Computed values

Pt$_3$PdCo$_4$ in Cm; PET-OMat-S (machine-learned potential); cell volume per atom 13 Å³ per atom
NiRhF6 in P312, neutral F interstitial, 24-atom cell; DFT-r2SCAN; net spin magnetisation per cell 8 Bohr magnetons; largest local magnetic moment (spin contribution) 1.779 Bohr magnetons
Pd$_5$NiSi$_3$ in Amm2; DFT-r2SCAN (remark: doubtful); polycrystalline shear modulus in the Voigt-Reuss-Hill approximation 43.07 GPa; VRH-averaged elastic modulus E 120.1 GPa; Voigt-Reuss-Hill Poisson ratio ν$_{VRH}$ 0.395; polycrystalline longitudinal sound velocity 5.209 km s⁻¹; transverse elastic wave velocity in the polycrystal 2.174 km s⁻¹; elastic-constant Debye temperature T$_D$ 306.2 K
PdLa$_2$Ca in Pnma, (001) surface, 9.6 Å thick film; DFT-r2SCAN; WF 3.0 eV
Ca2Pd3Sn2 in R3m, neutral Sn vacancy (11-fold site), 28-atom cell; HSE12; DOS near E$_F$ (about ±0.4 eV) 0.361 states/eV per atom
ZnPd$_6$Zr in P4/mmm, neutral Zn$_\text{Pd}$ (site 2 of 2), 32-atom cell, chemical potentials of the pure elements; DFT-PBEsol; ΔE$_f$ -0.5 eV
PtLa$_2$Se in P6$_3$/mmc, (11$\bar{2}$0) surface, 8.2 Å thick film; DFT-r2SCAN; theoretical energy band gap 0.0 eV
SrMgAl4 in P6/mmm; DFT-HSE06; DOS near E$_F$ (about ±0.4 eV) 0.401 states/eV per atom
Pt$_3$Zr$_2$Si$_4$ in Cmce, (110) surface, 10.1 Å thick film; mBEEF; theoretical energy band gap 0.0 eV
MgNaSb in P4/nmm, Te$_\text{Sb}$, 1/16 substitution; DFT (LDA); theoretical max. energy gap near E$_F$ 0.980 eV; theoretical HOMO-LUMO energy gap ΔE$_{HL}$ 0.000 eV
InCdAgSe$_3$ in Cm, (010) surface, 4.3 Å thick film; MACE-MPA-0+D3(BJ) (machine-learned potential); E$_{surf}$ 0.4 J/m²
Rh$_3$Ca$_2$As in R$\bar{3}$m; SG4; DOS near E$_F$ (about ±0.4 eV) 0.577 states/eV per atom